First-principles data

With PET-OMAD-S+D3(BJ) (machine-learned potential), we obtain for Sn2GeSe6 (P-31m) an elastic constant C$_{44}$ of 12.49 GPa and a Poisson's ratio from the Hill-averaged bulk and shear moduli of 0.328.
With MACE-MPA-0 (machine-learned potential), we obtain for ScLaBiFeO$_{6}$ (No. 146) (remark: not the ground state) an elastic constant C$_{44}$ of 51.60 GPa, a Γ-point frequency of the computational cell's topmost phonon branch of 602.2 cm^-1, a ΔE$_{mix}$ vs. R3 ScBi$_{2}$FeO$_{6}$ and R3 ScLa$_{2}$FeO$_{6}$ of 19.43 meV/atom, a Poisson's ratio from the Hill-averaged bulk and shear moduli of 0.294, a polycrystalline P-wave velocity of 5.169 km s⁻¹ and a transverse acoustic velocity v$_{T}$ in polycrystalline form of 2.790 km s⁻¹.
With PET-OMat-S (machine-learned potential), we obtain for W2Cr2PN3 (P3m1) an elastic constant C$_{44}$ of 157.0 GPa, a Γ-point frequency of the computational cell's topmost phonon branch of 532.5 cm^-1, a ΔE$_{mix}$ vs. P3m1 WCrN$_{2}$ and P3m1 WCrP$_{2}$ of 102.5 meV/atom, a Poisson's ratio from the Hill-averaged bulk and shear moduli of 0.223, a polycrystalline P-wave velocity of 6.399 km s⁻¹ and a transverse acoustic velocity v$_{T}$ in polycrystalline form of 3.821 km s⁻¹.
With SevenNet-l3i5 (machine-learned potential), we obtain for LaZn3Pt2 (P6/mmm) an elastic constant C$_{44}$ of 40.18 GPa, a Γ-point frequency of the computational cell's topmost phonon branch of 210.9 cm^-1, a ΔE$_{mix}$ vs. P6/mmm LaZn$_{5}$ and P6/mmm LaPt$_{5}$ of -245.0 meV/atom, a Poisson's ratio from the Hill-averaged bulk and shear moduli of 0.365, a polycrystalline P-wave velocity of 3.953 km s⁻¹ and a transverse acoustic velocity v$_{T}$ in polycrystalline form of 1.823 km s⁻¹.
With PET-OMat-S (machine-learned potential), we obtain for VAlSb (No. 151) an elastic constant C$_{44}$ of 81.32 GPa and a Γ-point frequency of the computational cell's topmost phonon branch of 325.2 cm^-1.
With MACE-MPA-0 (machine-learned potential), we obtain for TiSiO4 (I41md) an elastic constant C$_{44}$ of 156.0 GPa.
Calculations on Al$_{8}$AsP$_{3}$Sb$_{4}$ (No. 160) with MACE-MPA-0 (machine-learned potential) yield an elastic constant C$_{44}$ of 26.62 GPa, a Γ-point frequency of the computational cell's topmost phonon branch of 397.2 cm^-1 and a ΔE$_{mix}$ vs. R3m Al$_{2}$AsSb and R3m Al$_{2}$PSb of 0.271 meV/atom.
Calculations on Al$_{2}$SSe (No. 187) with MACE-MPA-0+D3(BJ) (machine-learned potential) yield an elastic constant C$_{44}$ of 15.44 GPa and a Γ-point frequency of the computational cell's topmost phonon branch of 428.5 cm^-1.